[DFT-PBE] Au, slab cut parallel to the (001) plane, roughly 10 Å in thickness, outermost Au sites occupied by Fe: magnetization M = 1.3 μ_B/atom